Calculated properties

a freestanding (001)-oriented monoclinic ZrO2 (P21/c) thin film with a thickness of 6 cation layers (2 × 1 lateral supercell, no passivation, Nb_Zr ×1 and N_O ×1 per 54 Å² cell, dopants in the outermost cation plane) was studied in one-shot HSE06 on r²SCAN+rVV10 orbitals and geometries (remark: the same calculation in r2SCAN+rVV10 missed its lab check), where its segregation energy from the film's middle (negative if favorable) equals -0.762 eV per Nb.